Compound & System & Functional & Remark & ¹⁷O NMR quadrupolar coupling parameter C_Q [MHz] \\
\hline
amorphous In-Ga-Zn oxide (In:Ga:Zn = 2:1:1) & O atom (bonded to 2 In and 1 Ga at 1.82 to 2.23 Å), defect-free, quenched sample 1 & LAK on r2SCAN geometries & such values missed their lab check; a learned potential made the glass & 4.07 \\
a-In–Ga–Zn–O with cation ratio In:Ga:Zn = 3:1:2 & O atom (bonded to 1 In, 2 Ga and 1 Zn at 1.88 to 2.35 Å), quenched sample no. 4, free of defects & HSE06 on r2SCAN geometries & such values missed their lab check; a learned potential made the glass & 2.58 \\